Simulation summary

α-cristobalite SiO2(101) with 4.9 single silanols per nm², band of the O-H stretch of weakly hydrogen-bonded OH bonded to Si (one mode per cell) at the reacting site before the step O-HfCl3* + H2 → O-HfHCl2* + HCl (earlier: HfCl4 binds at O-H and loses Cl as HCl), 1.6 nm² cell by GGA-PBEsol → average length of the stretching bonds 0.979 Å
clean Si(001)-2×1, band of the antisymmetric B-H stretch of BH2 bonded to Si and Sn (one mode per cell) at the reacting site after the step BH3(g) → BH2* + H* (at the two atoms of one dimer (bare Si and bare Sn)), 2.4 nm² cell by GGA-PBEsol (remark: the product may have lower forms) → average length of the stretching bonds 1.212 Å
amorphous InGaZnO₄ surface with 6.9 OH groups per nm², band of the O-H stretch of weakly hydrogen-bonded OH bonded to In and Zn (one mode per cell) at the reacting site after the step O-H* + O-SiH2(NEt2)* → (O)2SiH2* + HNEt2 (earlier: SiH2(NEt2)2 binds at O-H and loses NEt2 as HNEt2), simulation cell of 1.2 nm² by rev-vdW-DF2 (remark: one small patch, and a learned potential made the glass; the product may have lower forms) → average length of the stretching bonds 0.981 Å
pristine Ru(0001), band of the C-H stretch of CH2 bonded to C and two Ru (the higher in wavenumber of 2 such; 2 modes per cell) at the reacting site after the step Et* → CH2=CH2* + H* (earlier: Et is adsorbed alone), simulation cell of 1.0 nm² by rev-vdW-DF2 (remark: the product may have lower forms) → average length of the stretching bonds 1.097 Å
pristine Ir(111), band of the symmetric C-H stretch of CH3 bonded to Ir (one mode per cell) at the reacting site before the step Me* → CH2* + H* (earlier: Me is adsorbed alone), simulation cell of 1.0 nm² by r²SCAN+rVV10 → average length of the stretching bonds 1.092 Å, Cartesian harmonic force constant k coupling the two atoms along their bond 30.4 eV/Å²
NH₂/NH-terminated β-Si₃N₄(0001) (6.0 NH₂ nm⁻², 6.0 NH nm⁻²), band of the symmetric N-H stretch of weakly hydrogen-bonded NH2 bonded to Si (one mode per cell) at the reacting site after the step Ru(chd)(CO)3 → Ru(chd)(CO)2* + CO (chd = 1,3-cyclohexadiene), simulation cell of 1.5 nm² by GGA-PBEsol (remark: the product may have lower forms) → average length of the stretching bonds 1.022 Å
amorphous HfO2 with 6.7 OH per nm², band of the symmetric Hf-O stretch of OH bonded to two Hf (mixed with the Hf-O stretch of OH bonded to Hf; one mode per cell) at the reacting site before the step O-H* + HfCl4 → O-HfCl3* + HCl, 1.2 nm² cell by rev-vdW-DF2 (remark: one small patch, and a learned potential made the glass) → average length of the stretching bonds 2.123 Å